{"formula": "3C-silicon carbide", "sg": "F-43m", "xc": "PET-MAD-S 1.6 (machine-learned potential)", "energy relative to the R3m phase [meV atom⁻¹]": -2.43}